Computed values

[rev-vdW-DF2] formation of H* and Si* from SiH* on a NiSi(111) slab whose termination exposes both Ni and Si atoms: transition-state Si–H bond length for the bond being broken = 2.02 Å, absolute value of the transition-state imaginary frequency, frozen slab = 418 1/cm, total net Bader charge of the adsorbed species in the TS geometry = -0.47 e, zero-point energy correction to the forward activation energy = -0.06 eV
[rev-vdW-DF2] SiHCl3(a) → SiCl3(a) + H(a) step on the C49-TiSi2(021) slab terminated by Si (bulk cell with a < c < b): transition-state Si–H bond length for the bond being broken = 1.56 Å, absolute value of the transition-state imaginary frequency, frozen slab = 125 1/cm, total net Bader charge of the adsorbed species in the TS geometry = -0.20 e, zero-point energy correction to the forward activation energy = -0.04 eV
[rev-vdW-DF2] the reaction SiH* → H* + Si* on Mo(110) precovered with 6.2 Br per nm², 1.12 nm² cell: transition-state Si–H bond length for the bond being broken = 2.23 Å, absolute value of the transition-state imaginary frequency, frozen slab = 481 1/cm, total net Bader charge of the adsorbed species in the TS geometry = -0.39 e, zero-point energy correction to the forward activation energy = -0.07 eV
[rev-vdW-DF2] formation of SiH3SiH2* and HI* from Si2H6* and I* on Si-terminated MoSi2(10-11) (hexagonal phase) (remark: the surface itself rearranges): transition-state Si–H bond length for the bond being broken = 2.12 Å, H···I distance in the TS geometry (bond making) = 1.76 Å, absolute value of the transition-state imaginary frequency, frozen slab = 177 1/cm, total net Bader charge of the adsorbed species in the TS geometry = -0.01 e, zero-point energy correction to the forward activation energy = -0.09 eV
[rev-vdW-DF2] elementary step SiH3F* + * → SiH2F* + H* on NbSi2(10-12) with Si termination: transition-state Si–H bond length for the bond being broken = 1.99 Å, absolute value of the transition-state imaginary frequency, frozen slab = 531 1/cm, total net Bader charge of the adsorbed species in the TS geometry = -0.65 e, zero-point energy correction to the forward activation energy = -0.06 eV
[rev-vdW-DF2] surface reaction SiH3I_ads → SiH2I_ads + H_ads on CoSi(100), Co/Si termination (remark: it probably has a faster way to split): transition-state Si–H bond length for the bond being broken = 2.56 Å, absolute value of the transition-state imaginary frequency, frozen slab = 355 1/cm, total net Bader charge of the adsorbed species in the TS geometry = -0.20 e, zero-point energy correction to the forward activation energy = -0.07 eV
[rev-vdW-DF2] surface step SiH2OC(CH3)(CHC(CH3)(O))* → SiHOC(CH3)(CHC(CH3)(O))* + H* on the Co/Si-terminated CoSi2(110) surface: transition-state Si–H bond length for the bond being broken = 2.38 Å, absolute value of the transition-state imaginary frequency, frozen slab = 381 1/cm, total net Bader charge of the adsorbed species in the TS geometry = -1.80 e, zero-point energy correction to the forward activation energy = -0.06 eV
[rev-vdW-DF2] decomposition of surface-bound SiHN(CH3)2 to SiN(CH3)2* and H* on Ru/Si-terminated CsCl-type RuSi (110): transition-state Si–H bond length for the bond being broken = 3.39 Å, absolute value of the transition-state imaginary frequency, frozen slab = 486 1/cm, total net Bader charge of the adsorbed species in the TS geometry = 0.45 e, zero-point energy correction to the forward activation energy = -0.10 eV
[rev-vdW-DF2] reaction SiH3N(CH3)2* → SiH2N(CH3)2* + H* on Si-terminated ZrSi2(021) (axes c < a < b) (remark: DFT didn't follow the whole path): transition-state Si–H bond length for the bond being broken = 1.60 Å, absolute value of the transition-state imaginary frequency, frozen slab = 95 1/cm, total net Bader charge of the adsorbed species in the TS geometry = -0.35 e, zero-point energy correction to the forward activation energy = 0.00 eV